PET-OMat-S (machine-learned potential) run on Ru3Nb2Ti (space group No. 123) finished: elastic constant C44 = 70.75 GPa, Poisson's ratio (Hill average) = 0.358, longitudinal speed of sound in a polycrystal = 5.715 km/s, transverse speed of sound in a polycrystal = 2.689 km/s, elastic Debye temperature = 360.8 K
MACE-MPA-0 (machine-learned potential) run on WPdNi2 (space group I-4m2) finished: elastic constant C44 = 126.7 GPa, Poisson's ratio (Hill average) = 0.331, longitudinal speed of sound in a polycrystal = 5.294 km/s, transverse speed of sound in a polycrystal = 2.663 km/s, elastic Debye temperature = 377.1 K
SevenNet-0 (machine-learned potential) run on Ru3Sb (space group No. 194) finished: elastic constant C44 = 18.53 GPa, Poisson's ratio (Hill average) = 0.428, longitudinal speed of sound in a polycrystal = 4.722 km/s, transverse speed of sound in a polycrystal = 1.673 km/s, elastic Debye temperature = 225.9 K
PET-OMat-S (machine-learned potential) run on InGa2Sb2 (space group No. 164) finished: elastic constant C44 = 16.77 GPa, Poisson's ratio (Hill average) = 0.335, longitudinal speed of sound in a polycrystal = 2.886 km/s, transverse speed of sound in a polycrystal = 1.437 km/s, elastic Debye temperature = 156.6 K
PET-OMat-S (machine-learned potential) run on V2CSn MAX phase (space group P63/mmc) finished: elastic constant C44 = 78.01 GPa, Poisson's ratio (Hill average) = 0.270, longitudinal speed of sound in a polycrystal = 5.765 km/s, transverse speed of sound in a polycrystal = 3.235 km/s, elastic Debye temperature = 449.1 K
PET-OMat-S (machine-learned potential) run on ZnBe2As2 (space group No. 156) finished: elastic constant C44 = 16.35 GPa, Poisson's ratio (Hill average) = 0.296, longitudinal speed of sound in a polycrystal = 4.612 km/s, transverse speed of sound in a polycrystal = 2.484 km/s, elastic Debye temperature = 316.2 K
HSE run on Sn2AlCuO6 (space group No. 146) finished: elastic constant C44 = 66.85 GPa, Poisson's ratio (Hill average) = 0.301, longitudinal speed of sound in a polycrystal = 6.723 km/s, transverse speed of sound in a polycrystal = 3.588 km/s, elastic Debye temperature = 539.2 K
PET-OMAD-S (machine-learned potential) run on CdPb3S2Se2 (space group No. 160) finished: elastic constant C44 = 30.80 GPa, Poisson's ratio (Hill average) = 0.339, longitudinal speed of sound in a polycrystal = 3.239 km/s, transverse speed of sound in a polycrystal = 1.597 km/s, elastic Debye temperature = 181.6 K
PET-OMat-S (machine-learned potential) run on Zr2HfTi (space group No. 123) finished: elastic constant C44 = 31.10 GPa, Poisson's ratio (Hill average) = 0.350, longitudinal speed of sound in a polycrystal = 3.882 km/s, transverse speed of sound in a polycrystal = 1.865 km/s, elastic Debye temperature = 224.6 K
GGA-PBEsol run on Au6PdAg (space group No. 139) finished: elastic constant C44 = 45.21 GPa, Poisson's ratio (Hill average) = 0.418, longitudinal speed of sound in a polycrystal = 3.478 km/s, transverse speed of sound in a polycrystal = 1.304 km/s, elastic Debye temperature = 172.7 K
PET-MAD-S 1.6 (machine-learned potential) run on Cu2Na2SeTe (space group No. 187) finished: elastic constant C44 = 12.81 GPa, Poisson's ratio (Hill average) = 0.271, longitudinal speed of sound in a polycrystal = 3.831 km/s, transverse speed of sound in a polycrystal = 2.148 km/s, elastic Debye temperature = 254.6 K
GGA-PBEsol run on zircon-type ZrSiO4 finished: elastic constant C44 = 103.9 GPa, Poisson's ratio (Hill average) = 0.300, longitudinal speed of sound in a polycrystal = 8.752 km/s, transverse speed of sound in a polycrystal = 4.675 km/s, elastic Debye temperature = 700.9 K [measured: C44 = 113.3 GPa (zircon), Poisson's ratio = 0.25 (zircon, 298 K), longitudinal speed of sound = 8.935 km/s (zircon, single crystal, 298 K, Hill average from single-crystal elastic constants, ultrasonic pulse), transverse speed of sound = 4.828 km/s (zircon, single crystal, 298 K, Hill average from single-crystal elastic constants, ultrasonic pulse), Debye temperature = 725 K (zircon, from elastic constants)]
PET-MAD-S 1.6 (machine-learned potential) run on AgCa2LiBr6 (space group No. 146) finished: elastic constant C44 = 12.62 GPa, Poisson's ratio (Hill average) = 0.324, longitudinal speed of sound in a polycrystal = 3.284 km/s, transverse speed of sound in a polycrystal = 1.675 km/s, elastic Debye temperature = 182.2 K
PET-MAD-S 1.6 (machine-learned potential) run on SnCu2Ca (space group No. 166) finished: elastic constant C44 = 16.99 GPa, Poisson's ratio (Hill average) = 0.276, longitudinal speed of sound in a polycrystal = 4.050 km/s, transverse speed of sound in a polycrystal = 2.254 km/s, elastic Debye temperature = 271.2 K
PET-OMat-S (machine-learned potential) run on Au2CaBa (space group No. 123) finished: elastic constant C44 = 12.51 GPa, Poisson's ratio (Hill average) = 0.330, longitudinal speed of sound in a polycrystal = 2.656 km/s, transverse speed of sound in a polycrystal = 1.339 km/s, elastic Debye temperature = 146.5 K
PET-OMat-S+D3(BJ) (machine-learned potential) run on Ag3K2CsSb2 (space group No. 166) finished: elastic constant C44 = 13.28 GPa, Poisson's ratio (Hill average) = 0.267, longitudinal speed of sound in a polycrystal = 2.618 km/s, transverse speed of sound in a polycrystal = 1.477 km/s, elastic Debye temperature = 155.0 K
DFT-LDA run on LaAl2Ca (space group No. 225) finished: elastic constant C44 = 56.13 GPa, Poisson's ratio (Hill average) = 0.230, longitudinal speed of sound in a polycrystal = 4.938 km/s, transverse speed of sound in a polycrystal = 2.925 km/s, elastic Debye temperature = 330.7 K
GGA-PBEsol run on Rh2Mo5Ta (space group No. 115) finished: elastic constant C44 = 73.02 GPa, Poisson's ratio (Hill average) = 0.329, longitudinal speed of sound in a polycrystal = 5.931 km/s, transverse speed of sound in a polycrystal = 2.994 km/s, elastic Debye temperature = 402.9 K
MACE-MPA-0 (machine-learned potential) run on Sn8CoMn3 (space group No. 89) finished: elastic constant C44 = 32.71 GPa, Poisson's ratio (Hill average) = 0.242, longitudinal speed of sound in a polycrystal = 3.705 km/s, transverse speed of sound in a polycrystal = 2.160 km/s, elastic Debye temperature = 262.8 K
PET-MAD-S 1.6+D3(BJ) (machine-learned potential) run on CsRbCl2 (space group P4/mmm) finished: elastic constant C44 = 7.59 GPa, Poisson's ratio (Hill average) = 0.259, longitudinal speed of sound in a polycrystal = 3.026 km/s, transverse speed of sound in a polycrystal = 1.725 km/s, elastic Debye temperature = 179.6 K
PET-OMAD-S (machine-learned potential) run on Sn4Ge3PbSi2 (space group No. 160) finished: elastic constant C44 = 19.95 GPa, highest zone-centre vibration of the computed cell = 321.6 cm⁻¹, energy of mixing from Sn4Ge3Si3 and Sn4Ge3Pb3 in the R3m structure = 36.02 meV/atom, Poisson's ratio (Hill average) = 0.306, longitudinal speed of sound in a polycrystal = 3.779 km/s, transverse speed of sound in a polycrystal = 1.999 km/s
PET-OMAD-S (machine-learned potential) run on Al3Ga3InSb7 (space group No. 160) finished: elastic constant C44 = 22.68 GPa, Poisson's ratio (Hill average) = 0.269, Vickers hardness (empirical estimate) = 3.897 GPa, longitudinal speed of sound in a polycrystal = 4.027 km/s, transverse speed of sound in a polycrystal = 2.264 km/s, elastic Debye temperature = 242.4 K
MACE-MPA-0 (machine-learned potential) run on Pt2TiMgSr (space group No. 119) finished: elastic constant C44 = 26.26 GPa, Poisson's ratio (Hill average) = 0.345, longitudinal speed of sound in a polycrystal = 3.539 km/s, transverse speed of sound in a polycrystal = 1.722 km/s, elastic Debye temperature = 206.7 K
HSE06+D3(BJ) run on Mo3SnS5Te3 (space group No. 156) finished: elastic constant C44 = 19.62 GPa, Poisson's ratio (Hill average) = 0.217